h-BN (P63/mmc), C dopant on a N site by r2SCAN+rVV10 (remark: this charge state isn't settled) -> carbon Bader net charge at a total defect charge of +1 -2.00 e
isolated neutral Ti–Cu diatomic system, lowest electronic state found, the interaction energy over the bare nuclei's repulsion by scalar-relativistic r2SCAN (remark: not checked against measurements) -> interatomic screening function at 0.2 Å separation 0.254, interatomic screening function at 0.25 Å separation 0.193, interatomic screening function at 0.3 Å separation 0.149, interatomic screening function at 0.35 Å separation 0.118, interatomic screening function at 0.4 Å separation 0.0956, interatomic screening function at 0.45 Å separation 0.0776
3-layer stack of MoSi2N4 in AbBcBbA BaAcAaB AbBcBbA stacking, sites lettered from the bottom, anions in capitals by optB86b-vdW (remark: not checked against measurements) -> average electrostatic potential at the atoms of layer 2 relative to those of layer 1 (layers numbered from the bottom) 5.2 mV, average electrostatic potential at the atoms of layer 3 relative to those of layer 2 (layers numbered from the bottom) -5.2 mV
amorphous ternary oxide containing gallium and zinc in a mole ratio of 1 to 2, Zn atom (neighbours O at 1.96, 2.08 and 2.08 Å; nearest metal Zn at 2.75 Å; 1.72 Å from the defect) with the most spin in its sphere at an O vacancy (charge +1; the missing O was bonded to 1 Ga and 2 Zn; nearest metals Zn at 1.7 Å, Ga at 1.9 Å, Zn at 2.5 Å, Zn at 3.4 Å and Zn at 3.4 Å) by DFT-r2SCAN (remark: not checked against measurements; a learned potential made the glass; the isotropic part lacks core polarization; this form is never the stable one in HSE06) -> A_iso(⁶⁷Zn) 339 MHz, smallest-magnitude principal component of the zinc-67 hyperfine interaction 329 MHz, principal ⁶⁷Zn hyperfine coupling constant of intermediate magnitude 330 MHz, largest-magnitude principal value of the ⁶⁷Zn hyperfine tensor 358 MHz
a-InGaZnO4 (cooling rate 3 K/ps), O atom (bonded to 2 In and 1 Ga; 3.83 Å from the defect) at interstitial H (charge -1; as a hydroxyl; nearest metals Ga at 2.4 Å, In at 2.7 Å, Ga at 2.7 Å, In at 2.9 Å and Ga at 3.2 Å) by LAK on r2SCAN geometries (remark: such values missed their lab check; a learned potential made the glass; it may ionize in a larger cell; metals trap two of the electrons, and in HSE06 such forms are almost never as stable as charge +1) -> oxygen-17 quadrupolar coupling C_Q 4.45 MHz
reaction tmm* → CH2C(CH)CH2* + H* on Mo(111), tmm: trimethylenemethane by harmonic transition-state theory on optB88-vdW//rev-vdW-DF2 (remark: the same calculation in rev-vdW-DF2 missed its lab check on barriers) -> log10 kf(200 °C) in s⁻¹ 4.1, log10 kf(300 °C) in s⁻¹ 5.7, log10 kf(400 °C) in s⁻¹ 6.7, log10(k_rev/s⁻¹) at 300 °C, per site at unit coverages 5.5
hydroxylated monoclinic HfO2(-111), with 2.3 terminal OH and 2.3 bridging OH per nm², surface Hf atom (bonded to 6 O, and to O of the adsorbate; 1.5 Å below the adsorbate-free surface's top heavy atom) beside intact adsorbed Hf(MeCp)2Me(OMe), coverage 0.76 per nm² by HSE06 ΔSCF on r2SCAN+rVV10 geometries (remark: its lab check passed, but had no case like this; less sure for a transition metal in a compound) -> Hf 4f7/2 binding energy shift relative to the substrate peak 0.11 eV
loss of one H atom from adsorbed SiH3CH3 to the surface, forming SiH2CH3* and H*, on Si-terminated CoSi2(111) by optB88-vdW//rev-vdW-DF2 (remark: not checked against measurements) -> reaction energy with each species adsorbed separately -0.78 eV
GaN, Ni in an interstitial position, charge +1, spin 1/2, about Cs symmetry, nucleus: Ga with 4 N at 1.89 to 2.05 Å and 1 Ni at 2.42 Å, 2.42 Å from the atom with the most spin by DD-PBE0 on HSE06 geometries (remark: the isotropic part lacks core polarization) -> ⁶⁹Ga isotropic hyperfine coupling -14.4 MHz, anisotropic part (A∥ − a_iso)/2 of the ⁶⁹Ga hyperfine interaction -0.61 MHz
Cl-terminated Si(100)-(2×1), one Cl per dimer atom, etch step (*Ge)2SiCl2 + Cl2(g) → (*Ge)SiCl3 + *GeCl (Cl2 breaking the Si-Ge back bond; once the site has reacted with 1 Cl2; Ge in place of two of the site's Si neighbours), 1.18 nm² cell by r2SCAN+rVV10 (remark: includes the strain of a crowded layer) -> product-state length of the new Si-Cl bond 2.07 Å, product-state length of the new Ge-Cl bond 2.26 Å
gaseous SiF3(OPh)⁺, doublet, cation of: trifluoro(phenoxy)silane by ωB97X-D3(BJ) -> maximum F–Si–O valence angle 107 deg
clean Ru(0001), methoxo(methyl)bis(methylcyclopentadienyl)hafnium adsorbed on a full inhibitor layer of acetylacetone (enol) (bound by Hacac → C5H7O2* + ½ H2; 2.5 per nm²), 1.57 nm² cell by transition-state theory on r2SCAN+rVV10 (remark: not checked against measurements; with estimated vibrations) -> activation energy for molecular desorption from the Arrhenius equation at 250 °C 0.89 eV, log10(ν_des / s⁻¹) for desorption of the intact molecule at 250 °C 18.8, lg(k_des/s⁻¹), molecular desorption, T = 150 °C 8.1, lg(k_des/s⁻¹), molecular desorption, T = 250 °C 10.1, lg(k_des/s⁻¹), molecular desorption, T = 350 °C 11.5
wurtzite BeO with Zn on 50% of the cation sites, stress-free, one quasi-random Be24Zn24O48 cell, single domain by DFT-r2SCAN (remark: not checked against measurements) -> 33 component of the piezoelectric strain tensor d 5.7 pm/V, 31 component of the piezoelectric strain tensor d -2.6 pm/V, 15 component of the piezoelectric strain tensor d -3.6 pm/V, d33,f piezo coefficient of a clamped thin film (c-axis direction) 3.66 pm/V
Ta54Al36C10 in the amorphous state, melt-quenched by r2SCAN on PBEsol geometries (remark: a learned potential made the glass) -> Fermi-level density of states 0.49 states/(eV atom)
α-SnO, In dopant on a Sn site, with the pure elements as reservoirs by rev-vdW-DF2 with HSE06 band edges (remark: an unsure finite-size correction; not checked against measurements) -> E_form (EF at midgap) 0.29 eV, thermodynamically stable charge state at EF = E_VBM + Eg/2 -1 e
SiCl2N(C(CH3)(NCH3))(CH3)* → Me-amd* + SiCl2* on Ni-terminated δ-Ni2Si(100) (b < a < c), Me-amd: N,N'-dimethylacetamidinate by rev-vdW-DF2 (remark: not checked against measurements) -> reaction energy with each species adsorbed separately 0.14 eV
the gas-phase reaction AuMe3(PMe3) + HF → AuMe2F(PMe3) + CH4 by r2SCAN-D4//PBE0-D3(BJ) (remark: not checked against measurements; the barrier from the reactants' complex may be much higher) -> enthalpy of activation, ΔH‡, at T = 298 K for a single step, with separated reactants as the zero of enthalpy 42.5 kJ mol⁻¹
Co (Fm-3m), Sc on Co's site by DFT-PBEsol (remark: the same calculation in RPBE missed its lab check) -> relaxation volume ΔV_rel 6.9 Å3, dE_f/dε for biaxial strain in the (111) plane, tension positive -150 meV/%, strain derivative of the defect formation energy under uniaxial tension along [100] -28 meV/%
gas-phase reaction ZnEt2 + H2S → ZnEt(SH) + C2H6 by ωB97M-V//PBE0-D3(BJ) (remark: not checked against measurements) -> reaction enthalpy ΔHr at T = 298 K -122.9 kJ mol⁻¹, Gibbs energy change on reaction at 298 K and 1 bar -124 kJ mol⁻¹, Gibbs energy change on reaction at 500 K and 1 bar -124 kJ mol⁻¹, Gibbs energy change on reaction at 700 K and 1 bar -124 kJ mol⁻¹
Al(C2H5)(EtCp) adsorbed on Al/Ir-terminated IrAl(110) by rev-vdW-DF2 -> net Bader charge of the adsorbate 0.33 e, ΔΦ_ads at an area of 1.79 nm² per adsorbate -0.63 eV, highest harmonic wavenumber of the adsorbate 3066 cm^-1
isolated neutral B–I diatomic system, lowest electronic state found, head-on collision, by centre-of-mass energy by scalar-relativistic PBE0 (remark: not checked against measurements) -> distance of closest approach r0 at E = 1 eV 1.575 Å, distance of closest approach r0 at E = 3 eV 1.509 Å, distance of closest approach r0 at E = 10 eV 1.362 Å, distance of closest approach r0 at E = 30 eV 1.157 Å, distance of closest approach r0 at E = 100 eV 0.872 Å, distance of closest approach r0 at E = 300 eV 0.630 Å
amorphous SiO2 with 4.1 OH per nm², reaction [C4H9O3P]H* + Hf(MeCp)2Me(OMe) → [C4H9O3P]Hf(MeCp)2(OMe)* + CH4 (Hf(MeCp)2Me(OMe) = methoxo(methyl)bis(methylcyclopentadienyl)hafnium) at a full inhibitor layer of butylphosphonic acid (bound by BuPO3H2 + OH* → PC4H10O3* + H2O; 3.4 per nm²), less one molecule per cell,, 1.45 nm² cell, gas at 10 Pa by transition-state theory on rev-vdW-DF2//r2SCAN+rVV10 (remark: not checked against measurements; from a constrained structure, not a true saddle; one patch of a glass that a learned potential made; the slab has a lower form; the true top may be higher; with estimated vibrations) -> Arrhenius parameter Ea for the rate constant from the adsorbed state at 250 °C 0.72 eV, log10 of the rate constant from the adsorbed state in s⁻¹ at 250 °C 4.3, common logarithm of the rate coefficient for the reverse process (per second) at 250 °C -6.3, log10 of the probability of reaction per gas-surface collision at 250 °C -7.5
amorphous Ga2O3, Ga atom (bonded to 4 O; 3.84 Å from the defect) at an O vacancy (charge 0; the missing O was bonded to 3 Ga; nearest metals Ga at 1.3 Å, Ga at 1.8 Å, Ga at 1.9 Å, Ga at 3.2 Å and Ga at 3.4 Å) by LAK on r2SCAN geometries (remark: such values missed their lab check; a learned potential made the glass; includes a lasting rearrangement of the glass) -> ⁷¹Ga quadrupole coupling C_Q (eQV_zz/h) -8.9 MHz
gas-phase reaction WOCl4 → WOCl3 + Cl by ωB97M(2)//PBE0-D3(BJ) -> DH_298 (bond dissociation enthalpy) 284.6 kJ mol⁻¹